Calculated properties

* Ca2BiTaO6 (R-3), Sn_Bi, 1 in 4: AM05 (remark: doubtful) net spin moment of the cell 0.406 μB, largest spin moment on one atom 0.135 μB
* YAlN2 (P-4m2), neutral Vac_Y, 32-atom cell: DFT (LDA) (remark: doubtful: the moment doesn't fit the electron count, so bands are partly filled on this k-mesh) net spin moment of the cell 2.857 μB, largest spin moment on one atom 0.365 μB
* NaLiH2S2 (C2), As_S, 1 in 8: r2SCAN+rVV10 net spin moment of the cell 1 μB
* FeSeS (P21/c), P_S, 1 in 8: WC net spin moment of the cell 1 μB, largest spin moment on one atom 0.544 μB
* FeCo7 (Fm-3m), Mn_Fe, 1 in 4: DFT (r2SCAN) (remark: doubtful) net spin moment of the cell 62.3 μB
* half-Heusler TiPtGe (F-43m), Na substituting for Ge, 1 in 8: mTASK (remark: doubtful: the moment doesn't fit the electron count, so bands are partly filled on this k-mesh) net spin moment of the cell 1.667 μB, largest spin moment on one atom 0.522 μB
* CuTa2O6 (Immm), Ag_Cu (site 2 of 2), 1 in 4: DFT (r2SCAN) (remark: doubtful) net spin moment of the cell 2 μB
* Rb2FeI4 (P21), Te substituting for I (site 1 of 4), 1 in 16: DFT-PBEsol net spin moment of the cell 17 μB, largest spin moment on one atom 3.404 μB
* Zn6S2Se3Te (P-4m2), neutral Vac_Zn (site 3 of 3), 24-atom cell: r2SCAN+D3(BJ)-ATM (remark: doubtful: the moment doesn't fit the electron count, so bands are partly filled on this k-mesh) net spin moment of the cell 0.685 μB, largest spin moment on one atom 0.256 μB
* Ba3CaIr2O9 (P-3m1), neutral Vac_O (next to 1 Ir), 30-atom cell: HISS net spin moment of the cell 8 μB, largest spin moment on one atom 1.219 μB
* Rb4Zn2PbSn (Amm2), neutral Sn vacancy, 32-atom cell: DFT (LDA) (remark: doubtful) net spin moment of the cell 0.000 μB
* EuMoO4 (C2/c), S substituting for O, 1 in 16: PBEsol+SOC (remark: doubtful) net spin moment of the cell 27.82 μB, largest spin moment on one atom 6.385 μB, largest orbital moment on one atom, in size 0.507 μB
* alpha-Na3AlF6, Pb_Al, 1 in 4: WC net spin moment of the cell 1 μB, largest spin moment on one atom 0.310 μB
* Mg3MoN4 (Pmn21), Ag_Mg (site 1 of 2), 1 in 12: DFT-PBEsol net spin moment of the cell 0.999 μB, largest spin moment on one atom 0.229 μB
* K3BiAs6Se12 (P-3), neutral H_i, 44-atom cell: r2SCAN+D3(BJ)-ATM net spin moment of the cell 1 μB, largest spin moment on one atom 0.226 μB
* CsRbAuP (Amm2), Ge substituting for P (6-fold site), 1 in 8: AK13 net spin moment of the cell 1 μB, largest spin moment on one atom 0.254 μB
* orthorhombic BeSiN2 (Pna21), Pt_Be, 1 in 8: r2SCAN+D3(BJ)-ATM net spin moment of the cell 2 μB, largest spin moment on one atom 0.897 μB
* Tl3TaS4 (I-43m), Hg_Tl, 1 in 12: DFT (r2SCAN) net spin moment of the cell 0.998 μB, largest spin moment on one atom 0.320 μB
* eta-Mn3N2 (I4/mmm), Pt_Mn (5-fold site), 1 in 24: HSE03 net spin moment of the cell 5.078 μB, largest spin moment on one atom 4.082 μB
* Li3TaO4 (I-43m), Mg substituting for Li, 1 in 12: DFT (r2SCAN) net spin moment of the cell 1 μB, largest spin moment on one atom 0.316 μB
* Th3P4-type Hf3N4, Ir_Hf, 1 in 12: DFT-PBEsol (remark: doubtful: the moment doesn't fit the electron count, so bands are partly filled on this k-mesh) net spin moment of the cell 0.791 μB, largest spin moment on one atom 0.278 μB
* CsBe2I5 (C2), neutral Cs vacancy, 32-atom cell: DD-r2SCANH net spin moment of the cell 1 μB, largest spin moment on one atom 0.066 μB
* Fr2NiF6 (Fm-3m), neutral H_i, 36-atom cell: DFT-PBEsol net spin moment of the cell 1.002 μB, largest spin moment on one atom 0.346 μB
* La2GeI2 (R-3m), As_Ge, 1 in 7: r2SCAN-L (remark: doubtful) net spin moment of the cell 0.353 μB, largest spin moment on one atom 0.012 μB
* CoAuAgSn2 (P3m1), neutral Vac_Au, 30-atom cell: DFT-PBEsol (remark: doubtful) net spin moment of the cell 0.000 μB
* pyrite-type GeN2 (Pa-3), Re substituting for Ge, 1 in 8: MVS net spin moment of the cell 3 μB, largest spin moment on one atom 2.304 μB
* cubic Cu3N, Cr_Cu, 4.17% Cr: DFT-PBEsol (remark: doubtful: the moment doesn't fit the electron count, so bands are partly filled on this k-mesh) net spin moment of the cell 3.936 μB, largest spin moment on one atom 2.665 μB
* 21R-SiC, Mn_Si (site 1 of 7), 14.3% Mn: DFT (LDA) (remark: doubtful: the moment doesn't fit the electron count, so bands are partly filled on this k-mesh) net spin moment of the cell 1.77 μB, largest spin moment on one atom 1.964 μB
* Fr2PdBr6 (Fm-3m), Co_Pd, 1 in 4: r2SCAN+rVV10 net spin moment of the cell 0.952 μB
* chalcopyrite CuBSe2, Cr_B, 1 in 10: DFT-PBEsol net spin moment of the cell 3 μB, largest spin moment on one atom 2.827 μB
* Mn3O4 (I41/a), neutral Vac_Mn (site 2 of 2), 28-atom cell: LDA+U net spin moment of the cell 5.002 μB, largest spin moment on one atom 4.510 μB
* Cs2KIrBr6 (Fm-3m), Pd_Ir, 1 in 4: TASK net spin moment of the cell 1.001 μB, largest spin moment on one atom 0.545 μB